Computed values

compound  space group  functional  remark  result  experiment
KBaRe2O6  Fm-3m  r2SCAN  -  E$_{form}$ -2.1 eV/atom  -
HfTiO4  P2/c  HSE06  -  calculated bandgap 4.9 eV  HfTiO4 (orthorhombic, Pbcn): optical gap = 3.42 eV (film, annealed, indirect allowed transition, XPS Hf:Ti 0.38:0.62, optical absorption)
Zn4GaAsS4  I-4  r2SCAN  -  mean atomic volume 20 Å³/atom  -
Co3FeS4  P-42m  r2SCAN  -  mean atomic volume 18 Å³/atom  -
Ca$_3$La$_3$CoBi$_2$  P$\bar{6}$2m  r2SCAN  -  ρ 6.01 g/cm³; cohesion energy 3.58 eV/atom; electronic density of states at the Fermi level N(E$_F$) 0.38 per eV per atom  -
FeTaV$_2$O$_8$  P1  r2SCAN+U  -  mean atomic volume 11 Å³/atom  -
MoI3  P-62m  r2SCAN+rVV10  -  largest atomic magnetic moment 2.05 μB; magnetic polarization J 0.00 T; energy gain of the FM state over the most stable alternative spin configuration -525.1 meV per magnetic atom  -
MgGa2Te2Br2  P3m1  HSE06  -  calculated smallest direct band-gap energy E$_g$,dir 2.71 eV  -
Rb$_{13}$Fe$_4$O$_{17}$  P$\bar{1}$  r2SCAN+U  -  largest atomic magnetic moment 2.35 μB; magnetic polarization J 0.19 T; energy gain of the FM state over the most stable alternative spin configuration 1 meV per magnetic atom  -
Ra$_3$Sm$_4$O$_9$  P$\bar{6}$  HSE06  4f levels left out  calculated smallest direct band-gap energy E$_g$,dir 4.19 eV  -
calcium perchlorate  P$\bar{4}$2m  r2SCAN  -  calculated bandgap 6.5 eV  -
Sr$_2$CoScAsO$_3$  P4/nmm  r2SCAN  -  E$_{form}$ -2.6 eV/atom  -
EuInBS$_4$  Cc  r2SCAN+rVV10  -  ρ 4.36 g/cm³; E$_{compound}$ − E$_{competing}$ phases 11 meV atom⁻¹; cohesion energy 4.55 eV/atom  -
Ga$_2$Al$_4$O$_9$  C2/m  r2SCAN  -  mean atomic volume 10 Å³/atom  -
Li$_3$MgNi$_4$O$_8$  R$\bar{3}$m  r2SCAN  -  net magnetization 0.3 Bohr magnetons per atom  -
KFePdF6  Pmna  r2SCANh  -  calculated bandgap 2.4 eV  -
GdPd$_2$Ge$_2$  I4/mmm  PBE  -  mean atomic volume 19 Å³/atom  -
MgCrP$_2$O$_7$  C2  PBEsol+DMFT at 600 K, paramagnetic  -  largest single-axis instantaneous local moment from dynamical mean-field theory 3.97 μB; maximum persistent local moment μ$_{loc}$ (one Cartesian component, paramagnetic DMFT) 3.9 μB; calculated energy gap of the paramagnetic state from dynamical mean-field theory 2.8 eV  -
YNi$_3$Cu$_2$  P6/mmm  r2SCAN  -  calculated bandgap 0.0 eV  -
Hg$_2$B$_2$O$_5$  P2$_1$/m  HSE06  -  calculated bandgap 3.5 eV  -
Mn2IrPt2Al2  I4/mmm  r2SCAN  -  net magnetization 0.0 Bohr magnetons per atom  -
CeFe10Al2  C2/m  r2SCAN  -  net magnetization 1.8 Bohr magnetons per atom  -
La$_2$CuCoO$_6$  R$\bar{3}$  r2SCAN  -  largest atomic magnetic moment 0.82 μB; magnetic polarization J 0.20 T; energy gain of the FM state over the most stable alternative spin configuration 44 meV per magnetic atom  -
Rb$_2$AgFeCl$_6$  I4/m  r2SCAN+U+rVV10  -  ρ 3.56 g/cm³; E$_{compound}$ − E$_{competing}$ phases -23 meV atom⁻¹  -
TlMn$_3$O$_6$  C2/m  r2SCAN+U  -  largest atomic magnetic moment 3.33 μB; magnetic polarization J 0.00 T; energy gain of the FM state over the most stable alternative spin configuration -7.4 meV per magnetic atom  -
Nb2V2O7F5  P1  r2SCAN+rVV10  -  E$_{form}$ -2.9 eV/atom  -
Hf$_3$NiN  Cmcm  r2SCAN+rVV10  -  bulk modulus of elasticity 188 GPa; shear modulus G 104 GPa; Young's modulus E 263 GPa  -
MoReB  Fmmm  r2SCAN  -  shear modulus G 173 GPa; Young's modulus E 447 GPa  -
ZnMn$_2$Cl$_6$  Pnnm  r2SCAN+U+rVV10  -  E$_{form}$ -1.5 eV/atom  -
KPdF$_3$  Pm$\bar{3}$m  r2SCAN  -  net magnetization 0.0 Bohr magnetons per atom  -
ReO$_2$I$_2$  P4/mmm  r2SCAN+rVV10  -  ρ 6.15 g/cm³; E$_{compound}$ − E$_{competing}$ phases 77 meV atom⁻¹; cohesion energy 4.26 eV/atom; electronic density of states at the Fermi level N(E$_F$) 0.74 per eV per atom  -
PdSeS  P2$_1$  vdW-DF3-opt2  -  ρ 5.90 g/cm³; E$_{compound}$ − E$_{competing}$ phases 39 meV atom⁻¹  -